Formula, measured, Functional, Remark, Result
F-43m AlSb(110) on I-42d CdSnAs2(110), -, HSE06 hybrid DFT, not checked against measurements, Ev(AlSb) - Ev(CdSnAs2) 0.20 eV; Ec(AlSb) - Ec(CdSnAs2) 1.56 eV
film of cubic LaAlO3(110) on trigonal SiO2(10-10), the interface of SiO2 with LaAlO3: valence band offset 2.5 eV (LaAlO3's edge is the higher), r2SCAN+rVV10 with HSE06 band edges, -, Ev(LaAlO3) - Ev(SiO2) 1.81 eV; Ec(LaAlO3) - Ec(SiO2) -1.18 eV
film of orthorhombic Ba2PdF6(100) on tetragonal SnF4(001), -, r2SCAN+rVV10 with HSE06 band edges, -, Ev(Ba2PdF6) - Ev(SnF4) 4.33 eV; Ec(Ba2PdF6) - Ec(SnF4) 2.81 eV
film of monoclinic Bi2O3(10-1) on rhombohedral Ge4As2Te7(0001), -, r2SCAN+rVV10 with HSE06 band edges, -, Ev(Bi2O3) - Ev(Ge4As2Te7) -1.15 eV